crystal & space group & functional & average linear thermal expansion coefficient at 300 K (r2SCAN+U) [ppm/K] & linear expansion coefficient α averaged over 300–1000 K using r2SCAN with a Hubbard U correction [ppm/K] & average Grüneisen parameter at 300 K (r2SCAN+U) & thermal pressure coefficient (∂P/∂T)_V at 300 K (r2SCAN+U) [MPa/K] \\
\hline
magnesium vanadium oxide Mg$_3$VO$_4$ & P2/c & r2SCAN+U, quasi-harmonic to first order & 9.8 & 11.9 & 1.49 & 4.83 \\
manganese titanium oxide Mn$_2$TiO$_6$ & P4$_2$/mnm & r2SCAN+U, quasi-harmonic to first order & 5.1 & 6.7 & 1.16 & 3.53 \\
AlTiB$_2$O$_6$ & P2/c & r2SCAN+U, quasi-harmonic to first order & 5.7 & 7.4 & 1.18 & 3.32 \\
magnesium nickel oxide MgNiO$_2$ & P4/mmm & r2SCAN+U, quasi-harmonic to first order & 10.1 & 12.0 & 1.60 & 5.53 \\
double perovskite TiMnLa$_2$O$_6$ & - & r2SCAN+U, quasi-harmonic to first order & 8.5 & 9.6 & 1.49 & 3.94 \\
lithium chromium vanadium oxide Li$_5$Cr$_2$V$_5$O$_{12}$ & P1 & r2SCAN+U, quasi-harmonic to first order & 10.2 & 12.4 & 1.29 & 4.46 \\
vanadium monoxide & Pmmn & r2SCAN+U, quasi-harmonic to first order & 8.4 & 10.1 & 1.34 & 4.33 \\